Calculated properties

an isolated pair of neutral Sc and Nb atoms, lowest electronic state found, spin-unrestricted
functional: scalar-relativistic r²SCAN
remark: spin-contaminated, so the true ground state's may differ
excess of α over β electrons at an interatomic distance of 0.25 Å: 2
excess of α over β electrons at an interatomic distance of 1.2 Å: 0.00
excess of α over β electrons at an interatomic distance of 1.3 Å: 0.00
excess of α over β electrons at an interatomic distance of 1.4 Å: 0.00
excess of α over β electrons at an interatomic distance of 1.5 Å: 0.00
excess of α over β electrons at an interatomic distance of 1.6 Å: 0.00

free pair of neutral chromium and selenium atoms, lowest unrestricted SCF solution located
functional: scalar-relativistic r²SCAN
excess of α over β electrons at an interatomic distance of 1.2 Å: 6
excess of α over β electrons at an interatomic distance of 1.3 Å: 2
excess of α over β electrons at an interatomic distance of 1.4 Å: 2
excess of α over β electrons at an interatomic distance of 1.5 Å: 4
excess of α over β electrons at an interatomic distance of 1.6 Å: 4
excess of α over β electrons at an interatomic distance of 1.8 Å: 4

free pair of neutral gallium and niobium atoms, lowest unrestricted SCF solution located
functional: scalar-relativistic r²SCAN
excess of α over β electrons at an interatomic distance of 0.7 Å: 2
excess of α over β electrons at an interatomic distance of 0.8 Å: 2
excess of α over β electrons at an interatomic distance of 0.9 Å: 2
excess of α over β electrons at an interatomic distance of 1 Å: 2
excess of α over β electrons at an interatomic distance of 1.1 Å: 2
excess of α over β electrons at an interatomic distance of 1.2 Å: 2

free pair of neutral copper and niobium atoms, lowest unrestricted SCF solution located
functional: scalar-relativistic r²SCAN
excess of α over β electrons at an interatomic distance of 0.7 Å: 4
excess of α over β electrons at an interatomic distance of 0.8 Å: 4
excess of α over β electrons at an interatomic distance of 0.9 Å: 4
excess of α over β electrons at an interatomic distance of 1 Å: 4
excess of α over β electrons at an interatomic distance of 1.1 Å: 4
excess of α over β electrons at an interatomic distance of 1.2 Å: 4

free pair of neutral cesium and osmium atoms, lowest unrestricted SCF solution located
functional: scalar-relativistic Hartree-Fock
remark: unlike r2SCAN's
excess of α over β electrons at an interatomic distance of 2 Å: 3

free pair of neutral bromine and tantalum atoms, lowest unrestricted SCF solution located
functional: scalar-relativistic r²SCAN
remark: spin-contaminated, so the true ground state's may differ
excess of α over β electrons at an interatomic distance of 1.3 Å: 0.00
excess of α over β electrons at an interatomic distance of 1.4 Å: 0.00
excess of α over β electrons at an interatomic distance of 1.5 Å: 0.00
excess of α over β electrons at an interatomic distance of 1.6 Å: 0.00
excess of α over β electrons at an interatomic distance of 1.8 Å: 0.00

free pair of neutral fluorine and tin atoms, lowest unrestricted SCF solution located
functional: scalar-relativistic r²SCAN
excess of α over β electrons at an interatomic distance of 1.1 Å: 1
excess of α over β electrons at an interatomic distance of 1.2 Å: 1
excess of α over β electrons at an interatomic distance of 1.3 Å: 1
excess of α over β electrons at an interatomic distance of 1.4 Å: 1
excess of α over β electrons at an interatomic distance of 1.5 Å: 1
excess of α over β electrons at an interatomic distance of 1.6 Å: 1

free pair of neutral molybdenum and tantalum atoms, lowest unrestricted SCF solution located
functional: scalar-relativistic r²SCAN
excess of α over β electrons at an interatomic distance of 0.35 Å: 1
excess of α over β electrons at an interatomic distance of 0.4 Å: 3
excess of α over β electrons at an interatomic distance of 0.45 Å: 1
excess of α over β electrons at an interatomic distance of 0.5 Å: 1
excess of α over β electrons at an interatomic distance of 0.6 Å: 1
excess of α over β electrons at an interatomic distance of 0.7 Å: 1

free pair of neutral manganese and zirconium atoms, lowest unrestricted SCF solution located
functional: scalar-relativistic ωB97M-V
remark: unlike r2SCAN's
excess of α over β electrons at an interatomic distance of 0.3 Å: 1

free pair of neutral boron and cobalt atoms, lowest unrestricted SCF solution located
functional: scalar-relativistic r²SCAN
remark: spin-contaminated, so the true ground state's may differ
excess of α over β electrons at an interatomic distance of 0.7 Å: 0.00

free pair of neutral cesium and thallium atoms, lowest unrestricted SCF solution located
functional: scalar-relativistic r²SCAN
remark: spin-contaminated, so the true ground state's may differ
excess of α over β electrons at an interatomic distance of 0.6 Å: 0.00

an isolated pair of neutral S and V atoms, lowest electronic state found, spin-unrestricted
functional: scalar-relativistic r²SCAN
remark: spin-contaminated, so the true ground state's may differ
excess of α over β electrons at an interatomic distance of 0.5 Å: 1
excess of α over β electrons at an interatomic distance of 0.7 Å: 1

an isolated pair of neutral Ne and Tl atoms, lowest electronic state found, spin-unrestricted
functional: scalar-relativistic CCSD(T)
remark: unlike r2SCAN's
excess of α over β electrons at an interatomic distance of 0.9 Å: 1
excess of α over β electrons at an interatomic distance of 1.1 Å: 1

an isolated pair of neutral Cr and Sn atoms, lowest electronic state found, spin-unrestricted
functional: scalar-relativistic r²SCAN
excess of α over β electrons at an interatomic distance of 0.8 Å: 0.00
excess of α over β electrons at an interatomic distance of 0.9 Å: 0.00
excess of α over β electrons at an interatomic distance of 1.3 Å: 4

free pair of neutral sodium and tungsten atoms, lowest unrestricted SCF solution located
functional: scalar-relativistic LDA
remark: unlike r2SCAN's
excess of α over β electrons at an interatomic distance of 0.6 Å: 1
excess of α over β electrons at an interatomic distance of 1.1 Å: 1
excess of α over β electrons at an interatomic distance of 1.6 Å: 3

free pair of neutral rubidium and yttrium atoms, lowest unrestricted SCF solution located
functional: scalar-relativistic LDA
remark: unlike r2SCAN's
excess of α over β electrons at an interatomic distance of 0.3 Å: 2
excess of α over β electrons at an interatomic distance of 0.9 Å: 0.00
excess of α over β electrons at an interatomic distance of 1.2 Å: 2
excess of α over β electrons at an interatomic distance of 1.3 Å: 2
excess of α over β electrons at an interatomic distance of 1.4 Å: 2
excess of α over β electrons at an interatomic distance of 1.5 Å: 2

an isolated pair of neutral N and Hf atoms, lowest electronic state found, spin-unrestricted
functional: scalar-relativistic ωB97M-V
remark: unlike r2SCAN's
excess of α over β electrons at an interatomic distance of 0.45 Å: 1
excess of α over β electrons at an interatomic distance of 0.8 Å: 1

an isolated pair of neutral Ag and Ba atoms, lowest electronic state found, spin-unrestricted
functional: scalar-relativistic r²SCAN
excess of α over β electrons at an interatomic distance of 0.9 Å: 1
excess of α over β electrons at an interatomic distance of 1 Å: 1
excess of α over β electrons at an interatomic distance of 1.1 Å: 1
excess of α over β electrons at an interatomic distance of 1.2 Å: 1
excess of α over β electrons at an interatomic distance of 1.3 Å: 1
excess of α over β electrons at an interatomic distance of 1.4 Å: 1

free pair of neutral helium and barium atoms, lowest unrestricted SCF solution located
functional: scalar-relativistic Hartree-Fock
remark: unlike r2SCAN's
excess of α over β electrons at an interatomic distance of 1 Å: 0.00
excess of α over β electrons at an interatomic distance of 1.1 Å: 0.00

free pair of neutral iron and gallium atoms, lowest unrestricted SCF solution located
functional: scalar-relativistic Hartree-Fock
remark: unlike r2SCAN's
excess of α over β electrons at an interatomic distance of 0.8 Å: 3
excess of α over β electrons at an interatomic distance of 0.9 Å: 3
excess of α over β electrons at an interatomic distance of 1.1 Å: 3
excess of α over β electrons at an interatomic distance of 1.3 Å: 5
excess of α over β electrons at an interatomic distance of 1.4 Å: 5
excess of α over β electrons at an interatomic distance of 1.5 Å: 5

free pair of neutral helium and molybdenum atoms, lowest unrestricted SCF solution located
functional: scalar-relativistic PBE0
remark: unlike r2SCAN's
excess of α over β electrons at an interatomic distance of 1.4 Å: 4

an isolated pair of neutral He and In atoms, lowest electronic state found, spin-unrestricted
functional: scalar-relativistic r²SCAN
excess of α over β electrons at an interatomic distance of 0.07 Å: 3
excess of α over β electrons at an interatomic distance of 0.1 Å: 3
excess of α over β electrons at an interatomic distance of 0.125 Å: 3
excess of α over β electrons at an interatomic distance of 0.15 Å: 3
excess of α over β electrons at an interatomic distance of 0.2 Å: 3
excess of α over β electrons at an interatomic distance of 0.25 Å: 3

free pair of neutral gallium and silver atoms, lowest unrestricted SCF solution located
functional: scalar-relativistic r²SCAN
excess of α over β electrons at an interatomic distance of 2.2 Å: 0.00

free pair of neutral boron and cesium atoms, lowest unrestricted SCF solution located
functional: scalar-relativistic r²SCAN
excess of α over β electrons at an interatomic distance of 2.2 Å: 2
excess of α over β electrons at an interatomic distance of 2.4 Å: 2